DFT-PBEsol gives SbGaO3 in Pnma (remark: doubtful) a directional harmonic mean hole mass ⟨1/m_h*⟩⁻¹ of 1.291 mₑ. DFT-PBEsol predicts that BaFBr in P4/nmm (with the lattice vectors of BaFCl) has a directional harmonic mean hole mass ⟨1/m_h*⟩⁻¹ of 0.973 mₑ.